Computed values

Co(0001) on top of Mg2SiO4(100) was studied in r2SCAN+rVV10 with HSE06 band edges, where its electron barrier equals 3.63 eV. rhombohedral BaTiO3(11-20) contacted by tetragonal Ba2Nb5O9(001) was studied in r2SCAN+rVV10 with HSE06 band edges (remark: this method failed a lab check: a barrier's change between two metals on one substrate), where its electron barrier equals 0.24 eV and its hole barrier equals 3.42 eV. trigonal Pr2O2Se(0001) contacted by cubic Mo3Ge(111) was studied in r2SCAN+rVV10 with HSE06 band edges (remark: this method failed a lab check: a barrier's change between two metals on one substrate; 4f levels left out), where its electron barrier equals 0.98 eV and its hole barrier equals 2.02 eV. Within r2SCAN+rVV10 with HSE06 band edges, Ga(010) on top of zinc blende-structured BN(110) is found to have an electron barrier of 2.78 eV. Within r2SCAN with HSE06 band edges, the ErGa2–4H-SiC(0001) interface (remark: this method failed its lab check; 4f levels left out) is found to have an electron barrier of 1.55 eV and a hole barrier of 1.59 eV. Within r2SCAN+rVV10 with HSE06 band edges, Pm-3n Mo3Ge(111) on P-3m1 Pd3P2S8(0001) (remark: this method failed a lab check: a barrier's change between two metals on one substrate) is found to have an electron barrier of 1.43 eV and a hole barrier of 1.09 eV. Within r2SCAN with hybrid band edges, a-Mg0.8Si0.2O1.2 deposited on Si (remark: a learned potential made the glass; this method failed its lab check) is found to have an electron barrier of 1.519 eV and a hole barrier of 3.977 eV. rhombohedral CaMgC2O6(10-11) contacted by hexagonal MoC(11-20) was studied in r2SCAN+rVV10 with HSE06 band edges (remark: this method failed a lab check: a barrier's change between two metals on one substrate), where its electron barrier equals 2.78 eV and its hole barrier equals 4.41 eV. Within r2SCAN+rVV10 with HSE06 band edges, cubic CoCr2O4(100) contacted by FeB-type TiB(001) (remark: this method failed a lab check: a barrier's change between two metals on one substrate) is found to have an electron barrier of 1.27 eV and a hole barrier of 2.59 eV. the Yb–ZnTe(110) interface was studied in r2SCAN with HSE06 band edges (remark: this method failed a lab check: a barrier's change between two contacts on one III–V crystal; this method failed a lab check: a barrier's change between two nitrides or other such compounds on Si or Ge), where its electron barrier equals 0.43 eV and its hole barrier equals 1.53 eV. Within r2SCAN+rVV10 with HSE06 band edges, tetragonal MnF2(100) contacted by cubic Mo3Ga(100) (remark: this method failed a lab check: a barrier's change between two metals on one substrate) is found to have an electron barrier of 2.73 eV and a hole barrier of 2.09 eV. Within r2SCAN with HSE06 band edges, ScZn on α-Ga2O3(0001) (remark: this method failed its lab check) is found to have an electron barrier of -0.15 eV and a hole barrier of 4.78 eV. a Cr(100) contact to ML InSe was studied in r2SCAN+rVV10 with HSE06 band edges (remark: the sheet didn't stay whole; this method failed a lab check: a barrier's change between two contacts, against spectra), where its electron barrier equals 1.118 eV and its hole barrier equals 1.294 eV. Within r2SCAN+rVV10 with HSE06 band edges, Fm-3m TiN(100) on Pa-3 RuTe2(100) (remark: this method failed a lab check: a barrier's change between two metals on one substrate) is found to have an electron barrier of -0.35 eV and a hole barrier of 1.05 eV. Within r2SCAN with HSE06 band edges, the Yb3Ge5–Si(111) interface is found to have an electron barrier of 0.27 eV and a hole barrier of 0.85 eV. orthorhombic Gd3GaO6(110) contacted by tetragonal VNi3(001) was studied in r2SCAN+rVV10 with HSE06 band edges (remark: this method failed a lab check: a barrier's change between two metals on one substrate; 4f levels left out), where its electron barrier equals 2.09 eV and its hole barrier equals 3.24 eV. Within r2SCAN+rVV10 with HSE06 band edges, rhombohedral NaN3(01-12) contacted by hexagonal Zr(10-11) (remark: this method failed a lab check: a barrier's change between two metals on one substrate) is found to have an electron barrier of 1.79 eV and a hole barrier of 3.44 eV. Au(001) on top of corundum-structured Al2O3(11−20) was studied in r2SCAN+rVV10 with HSE06 band edges, where its electron barrier equals 3.78 eV. In experiments on Au on Al2O3 (amorphous), the Schottky barrier for electrons is 4.1 eV (ALD film on (100) Si, not crystallized, internal photoemission). hexagonal SrCuAs(10-10) contacted by Fe2P-type Pd2Si(10-10) was studied in r2SCAN+rVV10 with HSE06 band edges (remark: this method failed a lab check: a barrier's change between two metals on one substrate), where its electron barrier equals 0.63 eV and its hole barrier equals -0.11 eV. trigonal GeO2(10-11) contacted by orthorhombic TiSi(110) was studied in r2SCAN+rVV10 with HSE06 band edges (remark: this method failed a lab check: a barrier's change between two metals on one substrate), where its electron barrier equals 0.38 eV and its hole barrier equals 5.05 eV. the Ti5Ge3–AlN(000-1) interface was studied in r2SCAN with HSE06 band edges (remark: this method failed its lab check), where its electron barrier equals 2.67 eV and its hole barrier equals 2.93 eV. Within r2SCAN with HSE06 band edges, Pt2Si on GaN(000-1) (remark: this method failed its lab check) is found to have an electron barrier of 1.02 eV and a hole barrier of 2.13 eV. Within r2SCAN+rVV10 with HSE06 band edges, CuZn(110) on top of polar orthorhombic hafnia-structured HfO2(100) is found to have an electron barrier of 1.73 eV. Ta on 3C-SiC(001) was studied in r2SCAN with HSE06 band edges (remark: this method failed its lab check), where its electron barrier equals 0.02 eV and its hole barrier equals 2.20 eV. Experimentally, Ta on SiC (4H) has a Schottky barrier for electrons of 1.1 eV (film, (0001) face, n-type, I-V). Within r2SCAN+rVV10 with HSE06 band edges, half-Heusler YNiSb(110) contacted by Cu3Au-type NbIr3(110) (remark: this method failed a lab check: a barrier's change between two metals on one substrate) is found to have an electron barrier of 0.21 eV and a hole barrier of 0.20 eV. Within r2SCAN+rVV10 with HSE06 band edges, cubic GaN(110) contacted by cubic RhSi(110) (remark: this method failed a lab check: a barrier's change between two metals on one substrate) is found to have an electron barrier of 0.80 eV and a hole barrier of 2.21 eV. a-Hf0.6Ta0.4O2.2 deposited on GaN was studied in r2SCAN with hybrid band edges (remark: a learned potential made the glass; this method failed a lab check: barrier for electrons), where its electron barrier equals 1.575 eV. Ag(111) on top of SrMoO4(001) was studied in r2SCAN+rVV10 with HSE06 band edges, where its electron barrier equals 0.95 eV. Within r2SCAN+rVV10 with HSE06 band edges, Co(0001) on top of α-silicon nitride-structured Si3N4(0001) is found to have an electron barrier of 3.79 eV. Within r2SCAN with HSE06 band edges, the Ti5Si3–Si(111) interface, with interfacial W (remark: this method failed its lab check) is found to have an electron barrier of 0.36 eV and a hole barrier of 0.76 eV. Within r2SCAN with HSE06 band edges, Ag3In on 3C-SiC(001) (remark: this method failed its lab check) is found to have an electron barrier of 0.36 eV and a hole barrier of 1.87 eV. monoclinic HfO2(11-1) contacted by monoclinic TaSb2(001) was studied in r2SCAN+rVV10 with HSE06 band edges (remark: this method failed a lab check: a barrier's change between two metals on one substrate), where its electron barrier equals 1.54 eV and its hole barrier equals 4.12 eV.